DFT results

murashkoite (iron monophosphide) / DFT-PBEsol (remark: doubtful) / density of states within about 0.2 eV of the Fermi level 0.261 states/eV per atom